Calculated properties

Formula  Space group  Case  Method  E_ads of HCOO (r2SCAN) [eV]
NiCu2In6  P-3m1  slab: large  DFT (r2SCAN)  -1.51